Simulation summary

* H_ad–Y_W complex, free-standing 2H-phase WS2 single layer: r2SCAN+rVV10 (remark: the same atoms are lower as another defect; not checked against measurements) formation energy when neutral (from hcp Y, H2 gas and bcc W) 0.96 eV
* adjacent Co-on-W and O-on-Se substitution pair in suspended monolayer 2H-WSe2: r2SCAN+rVV10 (remark: a lower bound, as the guest's own compounds aren't counted; not checked against measurements) formation energy when neutral (W-rich, with Co from hcp Co and O from O2 gas) 0.33 eV, formation energy when neutral (Se-rich, with Co from hcp Co and O from O2 gas) -0.48 eV
* Nb-for-N substitution in a suspended h-BN monolayer: rev-vdW-DF2 (remark: the same atoms are lower as another defect; depends on the cell's size; a lower bound, as the guest's own compounds aren't counted; not checked against measurements) formation energy when neutral (B-rich, with Nb from bcc Nb) 8.14 eV, formation energy when neutral (N-rich, with Nb from bcc Nb) 10.69 eV
* Sn adatom on free-standing phosphorene: r2SCAN+rVV10 (remark: not checked against measurements) formation energy when neutral (from α-Sn) 1.57 eV